Calculated properties

With r²SCAN, we obtain for C hopping between interstitial positions in Cu in Fm-3m (C in 6-fold Cu coordination at the rate-determining saddle point for three-dimensional diffusion) a d_min(C-Cu) of 1.78 angstrom, a shortest distance from C to any Cu site of the undistorted host lattice of 1.27 angstrom and a carbon hopping distance of 2.53 angstrom.